Simulation summary

Compound	System	Theory	Remark	⟨Z*_aa⟩ of Ba [e]	Site-averaged b-axis Born effective charge of barium [e]	Mean cc component of the Born effective charge tensor of Ba [e]	⟨Z*_aa⟩ of Sr [e]	Site-averaged b-axis Born effective charge of strontium [e]	Mean cc component of the Born effective charge tensor of Sr [e]
perovskite BaTiO3 with 6 Ba replaced by Sr and 6 Ti by Hf in a supercell of 8 formula units	single SQS, fully relaxed, space group Cc, pseudocubic a ≤ b ≤ c	PBEsol on r2SCAN+rVV10 geometries	not checked against measurements	2.70	2.70	2.72	2.58	2.58	2.53